Computed values

crystal, space group, case, method, displacement of Na from the lattice site in charge state +1 [Å]
cubic SrTiO3, Pm-3m, Na substitutional on Ti (Na_Ti), DD-RSH-CAM, 0.18